First-principles data

r²SCAN+rVV10 run on LiC₁₂ (space group P6/mmm) finished: modulus of elasticity in shear = 116 GPa, Young's modulus E = 284 GPa, transverse contraction ratio = 0.22, calculated density = 2.28 g/cm3, bulk modulus = 61.5 GPa, universal anisotropy = 118
r²SCAN run on Sr₂PdAuP₂ (space group P6̄m2) finished: modulus of elasticity in shear = 39.6 GPa, Young's modulus E = 101 GPa, transverse contraction ratio = 0.28, calculated density = 6.63 g/cm3, bulk modulus = 72.7 GPa, universal anisotropy = 0.29
r²SCAN run on YCoS₃ (space group Pnma) finished: modulus of elasticity in shear = 54.1 GPa, Young's modulus E = 138 GPa, transverse contraction ratio = 0.27, calculated density = 4.77 g/cm3, bulk modulus = 96.1 GPa, universal anisotropy = 1.7
r²SCAN run on YV₆Sn₂Ge₄ (space group P6/mmm) finished: modulus of elasticity in shear = 102 GPa, Young's modulus E = 249 GPa, transverse contraction ratio = 0.22, calculated density = 7.22 g/cm3, bulk modulus = 147 GPa, universal anisotropy = 0.08
r²SCAN run on Ti₃W (space group Fm3̄m) finished: modulus of elasticity in shear = 14.1 GPa, Young's modulus E = 41.1 GPa, transverse contraction ratio = 0.46, calculated density = 8.23 g/cm3, bulk modulus = 153 GPa, universal anisotropy = 1.9
r²SCAN run on Y₂NiGa₂ (space group C2/m) finished: modulus of elasticity in shear = 39.4 GPa, Young's modulus E = 102 GPa, transverse contraction ratio = 0.30, calculated density = 6.12 g/cm3, bulk modulus = 83.5 GPa, universal anisotropy = 0.53
r²SCAN run on La₅YAl₆ (space group Immm) finished: modulus of elasticity in shear = 29.9 GPa, Young's modulus E = 75.6 GPa, transverse contraction ratio = 0.26, calculated density = 4.86 g/cm3, bulk modulus = 53.2 GPa, universal anisotropy = 3.0
r²SCAN+rVV10 run on La₄SnPSe₂ (space group P2/m) finished: modulus of elasticity in shear = 37.9 GPa, Young's modulus E = 95.5 GPa, transverse contraction ratio = 0.26, calculated density = 5.97 g/cm3, bulk modulus = 66.0 GPa, universal anisotropy = 1.3
r²SCAN run on Ag2ZrS3 (space group C2/m) finished: modulus of elasticity in shear = 10.5 GPa, Young's modulus E = 28.8 GPa, transverse contraction ratio = 0.38, calculated density = 5.15 g/cm3, bulk modulus = 25.6 GPa, universal anisotropy = 11
r²SCAN run on PdTi3S6 (space group R-3) finished: modulus of elasticity in shear = 36.7 GPa, Young's modulus E = 93.8 GPa, transverse contraction ratio = 0.28, calculated density = 4.06 g/cm3, bulk modulus = 68.7 GPa, universal anisotropy = 1.3
r²SCAN run on Mg₈Rh₂Ir (space group C2/m) finished: modulus of elasticity in shear = 34.6 GPa, Young's modulus E = 90.4 GPa, transverse contraction ratio = 0.31, calculated density = 5.22 g/cm3, bulk modulus = 77.3 GPa, universal anisotropy = 2.7
r²SCAN run on LaSn₂ (space group Cmcm) finished: modulus of elasticity in shear = 25.9 GPa, Young's modulus E = 66.3 GPa, transverse contraction ratio = 0.28, calculated density = 6.88 g/cm3, bulk modulus = 44.9 GPa, universal anisotropy = 3.0
r²SCAN+rVV10 run on BiSe₂ (space group C2/m) finished: modulus of elasticity in shear = 11.0 GPa, Young's modulus E = 28.0 GPa, transverse contraction ratio = 0.28, calculated density = 6.73 g/cm3, bulk modulus = 19.3 GPa, universal anisotropy = 4.5
r²SCAN run on Ta₄ZnSi (space group P4/mcc) finished: modulus of elasticity in shear = 130 GPa, Young's modulus E = 325 GPa, transverse contraction ratio = 0.25, calculated density = 13.9 g/cm3, bulk modulus = 213 GPa, universal anisotropy = 0.13
r²SCAN run on Pd5Ge2 (space group C2/c) finished: modulus of elasticity in shear = 24.2 GPa, Young's modulus E = 68.8 GPa, transverse contraction ratio = 0.42, calculated density = 10.5 g/cm3, bulk modulus = 138 GPa, universal anisotropy = 4.0
r²SCAN+rVV10 run on C₈H₈O₄F₂ (space group P1̄) finished: modulus of elasticity in shear = 8.7 GPa, Young's modulus E = 22.3 GPa, transverse contraction ratio = 0.28, calculated density = 1.74 g/cm3, bulk modulus = 15.7 GPa, universal anisotropy = 4.9
r²SCAN run on HfCuSn (space group P6₃mc) finished: modulus of elasticity in shear = 65.9 GPa, Young's modulus E = 166 GPa, transverse contraction ratio = 0.26, calculated density = 10.9 g/cm3, bulk modulus = 113 GPa, universal anisotropy = 0.16
r²SCAN run on Nb₆VRh (space group I4/mmm) finished: modulus of elasticity in shear = 60.6 GPa, Young's modulus E = 164 GPa, transverse contraction ratio = 0.35, calculated density = 8.75 g/cm3, bulk modulus = 182 GPa, universal anisotropy = 0.32
r²SCAN+rVV10 run on K₂Pb₃(CO₃)₃F₂ (space group P6₃/mmc) finished: modulus of elasticity in shear = 22.1 GPa, Young's modulus E = 58.6 GPa, transverse contraction ratio = 0.32, calculated density = 5.51 g/cm3, bulk modulus = 53.7 GPa, universal anisotropy = 0.71
r²SCAN run on SrDy₂S₄ (space group Pnma) finished: modulus of elasticity in shear = 34.7 GPa, Young's modulus E = 88.1 GPa, transverse contraction ratio = 0.27, calculated density = 5.23 g/cm3, bulk modulus = 62.8 GPa, universal anisotropy = 0.24 [expt.: density = 5.29 g/cm³ (CaFe2O4 type, X-ray density)]
r²SCAN run on PdCu₆Ge (space group P6̄m2) finished: modulus of elasticity in shear = 47.7 GPa, Young's modulus E = 130 GPa, transverse contraction ratio = 0.36, calculated density = 9.41 g/cm3, bulk modulus = 158 GPa, universal anisotropy = 0.27
r²SCAN run on CaNi₃Ge₂ (space group P6₃/mmc) finished: modulus of elasticity in shear = 41.9 GPa, Young's modulus E = 111 GPa, transverse contraction ratio = 0.32, calculated density = 6.45 g/cm3, bulk modulus = 99.6 GPa, universal anisotropy = 0.71
r²SCAN run on NbV₆Mo₂ (space group C2/m) finished: modulus of elasticity in shear = 48.5 GPa, Young's modulus E = 134 GPa, transverse contraction ratio = 0.38, calculated density = 7.60 g/cm3, bulk modulus = 190 GPa, universal anisotropy = 1.3
r²SCAN run on Cu₂(AsO₄)Cl (space group P2₁/m) finished: modulus of elasticity in shear = 30.6 GPa, Young's modulus E = 80.2 GPa, transverse contraction ratio = 0.31, calculated density = 4.46 g/cm3, bulk modulus = 62.6 GPa, universal anisotropy = 1.7
r²SCAN run on CoAl5 (space group I4/mcm) finished: modulus of elasticity in shear = 56.8 GPa, Young's modulus E = 145 GPa, transverse contraction ratio = 0.28, calculated density = 3.51 g/cm3, bulk modulus = 108 GPa, universal anisotropy = 0.31
r²SCAN+rVV10 run on Rb₄Nb₂OS₁₀ (space group Pca2₁) finished: modulus of elasticity in shear = 9.4 GPa, Young's modulus E = 24.6 GPa, transverse contraction ratio = 0.30, calculated density = 3.20 g/cm3, bulk modulus = 20.5 GPa, universal anisotropy = 0.07
r²SCAN run on DyRuB₂ (space group Pnma) finished: modulus of elasticity in shear = 116 GPa, Young's modulus E = 290 GPa, transverse contraction ratio = 0.25, calculated density = 9.58 g/cm3, bulk modulus = 195 GPa, universal anisotropy = 0.14
r²SCAN run on Pt₄Zn₃In (space group I4/mmm) finished: modulus of elasticity in shear = 67.6 GPa, Young's modulus E = 181 GPa, transverse contraction ratio = 0.34, calculated density = 15.1 g/cm3, bulk modulus = 189 GPa, universal anisotropy = 0.34
r²SCAN run on Ti₃CrPt₁₂ (space group P4/mmm) finished: modulus of elasticity in shear = 110 GPa, Young's modulus E = 288 GPa, transverse contraction ratio = 0.31, calculated density = 17.5 g/cm3, bulk modulus = 249 GPa, universal anisotropy = 0.33
r²SCAN run on Tm3InN (space group Pm-3m) finished: modulus of elasticity in shear = 77.5 GPa, Young's modulus E = 185 GPa, transverse contraction ratio = 0.20, calculated density = 10.2 g/cm3, bulk modulus = 101 GPa, universal anisotropy = 0.01
r²SCAN run on SrRh₂Zn₂ (space group I4/mmm) finished: modulus of elasticity in shear = 26.4 GPa, Young's modulus E = 72.1 GPa, transverse contraction ratio = 0.37, calculated density = 7.46 g/cm3, bulk modulus = 87.9 GPa, universal anisotropy = 0.52
r²SCAN+U run on NaFe₂(HPO₄)(PO₄) (space group P1̄) finished: modulus of elasticity in shear = 14.2 GPa, Young's modulus E = 37.8 GPa, transverse contraction ratio = 0.34, calculated density = 2.94 g/cm3, bulk modulus = 35.4 GPa, universal anisotropy = 1.8